WMo3Se7Te (space group No. 6), V_Se^{×} defect (site 7 of 7), 24-site supercell
functional: rVV10
computed gap between filled and empty levels: 0.193 eV

beta-WSi2, Ru_Si defect, 5.56% Ru substitution
functional: HSE06
computed gap between filled and empty levels: 0.000 eV

Mg2CdZn4O7 (space group No. 8), V_Mg^{×} defect (site 1 of 2), 28-site supercell
functional: HSE12s
computed gap between filled and empty levels: 0.727 eV
net spin moment of the cell: 2 μB
largest spin moment on one atom: 0.718 μB

MgCd3S2Se2 (space group Amm2), Sb substituting for Se, 1 in 8
functional: N12
computed gap between filled and empty levels: 0.000 eV

TmAl3B4O12 (space group R32), N substituting for O (site 1 of 3), 1 in 24
functional: r2SCAN0
computed gap between filled and empty levels: 5.186 eV
net spin moment of the cell: 5 μB
largest spin moment on one atom: 1.951 μB

Hf2TiSSe5 (space group No. 156)
functional: r2SCAN+D3(BJ)-ATM+SOC
computed gap between filled and empty levels: 0.017 eV

SrPdF6 (space group No. 148), V_Pd^{×} defect, 32-site supercell
functional: HSE06
computed gap between filled and empty levels: 3.294 eV
net spin moment of the cell: 4 μB
largest spin moment on one atom: 0.660 μB

21R-SiC (space group R3m), Se substituting for C (site 1 of 7), 3.57% Se
functional: LDA
computed gap between filled and empty levels: 0.038 eV

Lu2Si2O7 (space group P41212), neutral Si vacancy, 44-atom cell
functional: PBEsol
computed gap between filled and empty levels: 0.690 eV

Ga7As5Sb2 (space group No. 44), V_As^{×} defect (site 1 of 3), 28-site supercell
functional: MS1
computed gap between filled and empty levels: 0.000 eV

In5Ga3As8 (space group No. 156), As_Ga^{×} defect, 32-site supercell
functional: HSE06
computed gap between filled and empty levels: 0.000 eV

Ag3AsSe4 (space group Pmn21)
functional: HISS
computed gap between filled and empty levels: 1.286 eV

In5Ga3Se4S4 (space group No. 156), V_Ga^{×} defect (site 2 of 3), 48-site supercell
functional: rVV10
remark: doubtful: the moment doesn't fit the electron count, so bands are partly filled on this k-mesh
computed gap between filled and empty levels: 0.000 eV

Hf4SnSe9Te (space group Cm), neutral Sn-on-Hf antisite (site 1 of 4), 30-atom cell
functional: r2SCAN+D3(BJ)
computed gap between filled and empty levels: 0.000 eV

In4Ga2AsSb5 (space group No. 156)
functional: HSE06
computed gap between filled and empty levels: 0.021 eV

InAl4P4As (space group No. 160), V_As^{×} defect, 40-site supercell
functional: HISS
computed gap between filled and empty levels: 0.000 eV

Sn5Ge4Si3 (space group P3m1), Al substituting for Ge (next to 1 Ge and 3 Sn), 1 in 12
functional: LDA
computed gap between filled and empty levels: 0.000 eV

Ta2O5 (space group No. 59), Ge_O defect (site 1 of 3), 2.5% Ge substitution
functional: DSH
computed gap between filled and empty levels: 1.855 eV

Ga3Al3P5Sb (space group P3m1), Zn substituting for Al (site 1 of 3), 1 in 9
functional: PBEsol
computed gap between filled and empty levels: 0.000 eV

RbInBiH (space group No. 160), Te_Bi defect, site fraction 1/8
functional: r²SCAN
remark: doubtful: the moment doesn't fit the electron count, so bands are partly filled on this k-mesh
computed gap between filled and empty levels: 0.000 eV

Ga4Al2AsSb5 (space group No. 1), B_Ga defect (site 2 of 4), site fraction 1/12
functional: PBEsol
computed gap between filled and empty levels: 0.000 eV

SrCuNiF6 (space group No. 5)
functional: HSE06
computed gap between filled and empty levels: 4.396 eV
largest spin moment on one atom: 1.791 μB

In4Ga2As3Sb3 (space group P3m1), Cd substituting for In (site 4 of 4), 1 in 12
functional: LDA
computed gap between filled and empty levels: 0.000 eV

MgCdHg2Se4 (space group No. 121)
functional: PBEsol
computed gap between filled and empty levels: 0.186 eV